Computed values

We ran r²SCAN on Pd2CuZn3 in P4/mmm and found that its mean Bader charge (Pd) is -0.48 e, its mean Bader charge (Cu) is -0.17 e and its mean Bader charge (Zn) is 0.38 e. When C4H14F4N2O2V in P-1 is calculated with r2SCAN+rVV10, the mean Bader charge (N) is -1.14 e, the mean Bader charge (H) is 0.30 e, the mean Bader charge (V) is 2.23 e, the mean Bader charge (C) is 0.27 e, the mean Bader charge (O) is -1.10 e and the mean Bader charge (F) is -0.76 e. When SnPuKF₆ in P3 is calculated with r2SCAN+U, the mean Bader charge (K) is 0.89 e, the mean Bader charge (Pu) is 2.36 e, the mean Bader charge (Sn) is 1.63 e and the mean Bader charge (F) is -0.81 e. When VOF3 in Cm is calculated with r2SCAN+rVV10, the mean Bader charge (V) is 2.46 e, the mean Bader charge (O) is -0.73 e and the mean Bader charge (F) is -0.58 e. When Ni₄Mg₈Ca in I4/mmm is calculated with r²SCAN, the mean Bader charge (Ca) is 1.28 e, the mean Bader charge (Mg) is 1.29 e and the mean Bader charge (Ni) is -2.91 e. When Ca₃Na₂Si₆O₁₆ in P-1 is calculated with r²SCAN, the mean Bader charge (Na) is 0.90 e, the mean Bader charge (Ca) is 1.64 e, the mean Bader charge (Si) is 3.33 e and the mean Bader charge (O) is -1.67 e. We ran r²SCAN on InCuY₂S₄ in Cmcm and found that its mean Bader charge (Y) is 2.01 e, its mean Bader charge (Cu) is 0.45 e, its mean Bader charge (In) is 0.73 e and its mean Bader charge (S) is -1.30 e. We ran r²SCAN on MoWTa in Fmm2 and found that its mean Bader charge (Ta) is 0.40 e, its mean Bader charge (W) is -0.28 e and its mean Bader charge (Mo) is -0.11 e. We ran r²SCAN on Nb₃Ta₂B₆ in Cmmm and found that its mean Bader charge (Ta) is 1.15 e, its mean Bader charge (Nb) is 1.20 e and its mean Bader charge (B) is -0.99 e. We ran r²SCAN on BaPdSi in P213 and found that its mean Bader charge (Ba) is 1.24 e, its mean Bader charge (Pd) is -1.16 e and its mean Bader charge (Si) is -0.09 e. When Al₁₀Ir₂La in Cmcm is calculated with r²SCAN, the mean Bader charge (La) is 1.27 e, the mean Bader charge (Ir) is -5.37 e and the mean Bader charge (Al) is 0.95 e. We ran r2SCAN+rVV10 on Rb2ReBr4F2 in C2/m and found that its mean Bader charge (Rb) is 0.87 e, its mean Bader charge (Re) is 1.86 e, its mean Bader charge (Br) is -0.54 e and its mean Bader charge (F) is -0.72 e. When ScWMn4 in F-43m is calculated with r²SCAN, the mean Bader charge (Sc) is 1.52 e, the mean Bader charge (W) is -0.59 e and the mean Bader charge (Mn) is -0.23 e. We ran r²SCAN on Y3Mn2Co7 in R-3m and found that its mean Bader charge (Y) is 1.53 e, its mean Bader charge (Mn) is 0.10 e and its mean Bader charge (Co) is -0.68 e. When PdNiMgO₄ in Imma is calculated with r2SCAN+U, the mean Bader charge (Mg) is 1.75 e, the mean Bader charge (Ni) is 1.33 e, the mean Bader charge (Pd) is 1.50 e and the mean Bader charge (O) is -1.14 e. When NaLiCdTe2 in P3m1 is calculated with r2SCAN+rVV10, the mean Bader charge (Na) is 0.85 e, the mean Bader charge (Li) is 0.88 e, the mean Bader charge (Cd) is 0.55 e and the mean Bader charge (Te) is -1.14 e. We ran r2SCAN+rVV10 on PuCe₂K₃Se₆ in C2/m and found that its mean Bader charge (K) is 0.80 e, its mean Bader charge (Ce) is 1.81 e, its mean Bader charge (Pu) is 1.75 e and its mean Bader charge (Se) is -1.30 e. We ran r2SCAN+rVV10 on C₉H₉NNaO₇PS in P-1 and found that its mean Bader charge (Na) is 0.90 e, its mean Bader charge (C) is 0.60 e, its mean Bader charge (P) is 3.44 e, its mean Bader charge (O) is -1.34 e, its mean Bader charge (N) is -1.28 e and its mean Bader charge (H) is 0.08 e. We ran r2SCAN+rVV10 on C₁₄H₁₈Ag₂I₄N₂ in P-1 and found that its mean Bader charge (Ag) is 0.32 e, its mean Bader charge (C) is 0.18 e, its mean Bader charge (N) is -1.35 e, its mean Bader charge (H) is 0.09 e and its mean Bader charge (I) is -0.53 e. We ran r²SCAN on AlMg₆Ca in Amm2 and found that its mean Bader charge (Ca) is 1.17 e, its mean Bader charge (Mg) is 0.28 e and its mean Bader charge (Al) is -2.79 e. When RhRuTi₂ in Fm-3m is calculated with r²SCAN, the mean Bader charge (Ti) is 1.44 e, the mean Bader charge (Ru) is -1.41 e and the mean Bader charge (Rh) is -1.47 e. We ran r2SCAN+rVV10 on Sr2CaGaO in P4/mmm and found that its mean Bader charge (Sr) is 1.29 e, its mean Bader charge (Ca) is 1.31 e, its mean Bader charge (Ga) is -2.32 e and its mean Bader charge (O) is -1.56 e. When Sr₃BaGe₂ in Pmc2₁ is calculated with r²SCAN, the mean Bader charge (Ba) is 1.11 e, the mean Bader charge (Sr) is 1.26 e and the mean Bader charge (Ge) is -2.44 e. We ran r2SCAN+rVV10 on Cs3Bi2P3S12 in P21/c and found that its mean Bader charge (Cs) is 0.84 e, its mean Bader charge (Bi) is 1.42 e, its mean Bader charge (P) is 1.63 e and its mean Bader charge (S) is -0.85 e.